First-principles data

According to DFT (PBE), Zn₂Ga₂O₅ in P6₃/mmc, hexagonal (fixed Zn₂In₂O₅ cell) has a mean nearest-neighbor separation of 2.086 Å and a Ga-site bond distance averaged over the first neighbor shell of 2.141 Å.
According to DFT (PBEsol), a two-dimensional structure of GeSb₂S₄ (in-plane strain: -0.5%, biaxial) has a mean nearest-neighbor separation of 2.630 Å, a vertical distance between the top and bottom atoms of 9.864 Å, a shortest bond length from Sb to its first coordination sphere of 2.634 Å and a distance from antimony to the furthest atom in its first coordination sphere of 2.856 Å.
According to PBE+D3(BJ), WZrS₃Te in P6̄m2, hexagonal (fixed WMoS₃Te cell) has a mean nearest-neighbor separation of 2.564 Å and a mean bond length between the Zr site and its 6 nearest neighbours of 2.709 Å.
According to DFT (PBEsol), IrCuAl in P3m1, trigonal (fixed CoCuAl cell) has a mean nearest-neighbor separation of 2.457 Å and a mean bond length between the Ir site and its 12 nearest neighbours of 2.585 Å.
At the DFT (PBEsol) level, a sheet of GeSb2Se2Te2 (+3.6% biaxial strain in its plane) shows a mean nearest-neighbor separation of 2.872 Å, a vertical distance between the top and bottom atoms of 10.25 Å, a shortest bond length from Ge to its first coordination sphere of 2.677 Å and a distance from germanium to the furthest atom in its first coordination sphere of 2.677 Å.
According to DFT (PBEsol), a two-dimensional structure of SnGePCl (in-plane strain: +0.75%, biaxial) has a mean nearest-neighbor separation of 2.497 Å, a vertical distance between the top and bottom atoms of 8.249 Å, a shortest bond length from Ge to its first coordination sphere of 2.433 Å and a distance from germanium to the furthest atom in its first coordination sphere of 2.545 Å.
At the DFT (PBE) level, a two-dimensional structure of TiSeTe shows a mean nearest-neighbor separation of 2.649 Å, a vertical distance between the top and bottom atoms of 3.386 Å, a unit cell dimension a of 3.620 Å and a mean bond length between the Ti site and its 6 nearest neighbours of 2.695 Å.
At the DFT (PBEsol) level, silver chromium dioxide in C2/m, monoclinic (+1.5% biaxial strain in (010), no Poisson relaxation) shows a mean nearest-neighbor separation of 2.022 Å, a shortest bond length from Cr to its first coordination sphere of 1.984 Å and a distance from chromium to the furthest atom in its first coordination sphere of 1.990 Å.
According to DFT (PBEsol), a sheet of AgCrP2Se6 (+1.2% uniaxial strain in its plane, at right angles to a shortest lattice vector) has a mean nearest-neighbor separation of 2.308 Å, a vertical distance between the top and bottom atoms of 3.353 Å, a shortest bond length from Cr to its first coordination sphere of 2.517 Å, a distance from chromium to the furthest atom in its first coordination sphere of 2.524 Å and an in-plane transverse strain of -0.501 %.
At the r2SCAN meta-GGA level, BiNbTe4 in Imma (+1% biaxial strain in the (010) plane, other dimensions held) shows a mean nearest-neighbor separation of 2.866 Å, a shortest bond length from Te to its first coordination sphere of 2.811 Å and a distance from tellurium to the furthest atom in its first coordination sphere of 3.434 Å.
At the DFT (PBEsol) level, Rb₂Cu₂Cl₃Br₃ in Cm, monoclinic (fixed Cs₂Cu₂Cl₃Br₃ cell) shows a mean nearest-neighbor separation of 2.593 Å and a Rb-site bond distance averaged over the first neighbor shell of 3.850 Å.
At the PBE+D3(BJ) level, Mo₄Se₅Te₃ in Pm, monoclinic (-1.5% biaxial strain in (001), no Poisson relaxation) shows a mean nearest-neighbor separation of 2.565 Å, a shortest bond length from Mo to its first coordination sphere of 2.517 Å and a distance from molybdenum to the furthest atom in its first coordination sphere of 2.702 Å.
At the DFT (PBEsol) level, Zn2GaAl3O8 in Cm (+2.4% biaxial strain in the (100) plane, other dimensions held) shows a mean nearest-neighbor separation of 1.935 Å, a shortest bond length from Ga to its first coordination sphere of 1.856 Å and a distance from gallium to the furthest atom in its first coordination sphere of 2.031 Å.
According to DFT (PBE), a two-dimensional structure of BiSb₃S₆ (+2% in-plane uniaxial strain perpendicular to the shortest lattice vector, other dimensions fixed) has a mean nearest-neighbor separation of 2.515 Å, a vertical distance between the top and bottom atoms of 6.037 Å, a shortest bond length from Sb to its first coordination sphere of 2.438 Å and a distance from antimony to the furthest atom in its first coordination sphere of 2.890 Å.
At the DFT (PBEsol) level, a two-dimensional structure of SbGaSe₂Te (in-plane strain: -0.5%, biaxial) shows a mean nearest-neighbor separation of 2.742 Å, a vertical distance between the top and bottom atoms of 6.599 Å, a shortest bond length from Sb to its first coordination sphere of 2.908 Å and a distance from antimony to the furthest atom in its first coordination sphere of 2.924 Å.
According to rev-vdW-DF2, tin dibromide in P3̄m1, trigonal (fixed NiBr₂ cell) has a mean nearest-neighbor separation of 2.824 Å and a mean bond length between the Sn site and its 6 nearest neighbours of 2.824 Å.
According to DFT (PBEsol), RuSe2 in Pnnm has a mean nearest-neighbor separation of 2.440 Å, a unit cell dimension a of 4.846 Å, a b-axis length of 5.939 Å, a length of lattice vector c of 3.747 Å and a mean bond length between the Se site and its 4 nearest neighbours of 2.475 Å.
At the DFT (PBE) level, ZrSiO4 in P-4m2 (on the lattice of ZrTiO4) shows a mean nearest-neighbor separation of 1.953 Å and a mean bond length between the Si site and its 4 nearest neighbours of 1.911 Å.
According to DFT (PBEsol), HfZrSn₂Se₈ in C2, monoclinic (-3% biaxial strain in (010), no Poisson relaxation) has a mean nearest-neighbor separation of 2.523 Å, a shortest bond length from Sn to its first coordination sphere of 2.548 Å and a distance from tin to the furthest atom in its first coordination sphere of 2.551 Å.
According to DFT (PBEsol), Pt₅Al₃ in Pbam, orthorhombic (+2.4% biaxial strain in (001), no Poisson relaxation) has a mean nearest-neighbor separation of 2.611 Å, a shortest bond length from Pt to its first coordination sphere of 2.582 Å and a distance from platinum to the furthest atom in its first coordination sphere of 3.345 Å.
At the DFT (PBEsol) level, MnRuP2 in P21/m (-4.5% biaxial strain in the (100) plane, other dimensions held) shows a mean nearest-neighbor separation of 2.231 Å, a shortest bond length from Mn to its first coordination sphere of 2.212 Å and a distance from manganese to the furthest atom in its first coordination sphere of 2.258 Å.
According to DFT (PBEsol), TaVO₅ in I4mm, tetragonal (fixed TaNbO₅ cell) has a mean nearest-neighbor separation of 1.865 Å and a mean bond length between the V site and its 5 nearest neighbours of 1.857 Å.
At the DFT (PBEsol) level, In2NP in P3m1 (+1.5% shear strain between [11-20] and [0001]) shows a mean nearest-neighbor separation of 2.265 Å, a shortest bond length from In to its first coordination sphere of 2.164 Å and a distance from indium to the furthest atom in its first coordination sphere of 2.550 Å.
At the DFT (PBEsol) level, Co₄Pd₃Ni in Amm2, orthorhombic (-3% biaxial strain in (001), no Poisson relaxation) shows a mean nearest-neighbor separation of 2.442 Å, a shortest bond length from Pd to its first coordination sphere of 2.421 Å and a distance from palladium to the furthest atom in its first coordination sphere of 2.765 Å.
According to DFT (PBE), PbPSe3 in P21/c (on the lattice of SnPSe3) has a mean nearest-neighbor separation of 2.398 Å and a mean bond length between the Pb site and its 5 nearest neighbours of 3.184 Å.
At the DFT (PBE) level, a sheet of WSTe shows a mean nearest-neighbor separation of 2.538 Å, a vertical distance between the top and bottom atoms of 3.394 Å, a unit cell dimension a of 3.366 Å and a mean bond length between the W site and its 6 nearest neighbours of 2.585 Å.
According to DFT (PBEsol), ZnGeP2 in I-42d (on the lattice of CdGeP2) has a mean nearest-neighbor separation of 2.423 Å and a mean bond length between the Zn site and its 4 nearest neighbours of 2.456 Å.
According to DFT (PBEsol), Ta₂TiVC₄ in C2/m, monoclinic (+2.4% strain along [010], no Poisson relaxation) has a mean nearest-neighbor separation of 2.156 Å, a shortest bond length from Ta to its first coordination sphere of 2.187 Å and a distance from tantalum to the furthest atom in its first coordination sphere of 2.220 Å.
According to r2SCAN meta-GGA, Ti₄AlSi₃ in Pm, monoclinic (-2.4% biaxial strain in (010), no Poisson relaxation) has a mean nearest-neighbor separation of 2.466 Å, a shortest bond length from Si to its first coordination sphere of 2.386 Å and a distance from silicon to the furthest atom in its first coordination sphere of 2.734 Å.
At the DFT (PBE) level, PtZnGe2 in P-3m1 (on the lattice of PtZnSn2) shows a mean nearest-neighbor separation of 2.655 Å and a mean bond length between the Ge site and its 6 nearest neighbours of 2.876 Å.
According to DFT (PBE), PbSrHf₂O₆ in Pmm2, orthorhombic (under +2.25% shear between [010] and [100]) has a mean nearest-neighbor separation of 2.166 Å, a shortest bond length from Pb to its first coordination sphere of 2.538 Å and a distance from lead to the furthest atom in its first coordination sphere of 2.572 Å.
At the DFT (PBE) level, a two-dimensional structure of Sb₂Se₂Te (in-plane strain: +4.5%, biaxial) shows a mean nearest-neighbor separation of 2.974 Å, a vertical distance between the top and bottom atoms of 6.680 Å, a shortest bond length from Sb to its first coordination sphere of 2.873 Å and a distance from antimony to the furthest atom in its first coordination sphere of 3.080 Å.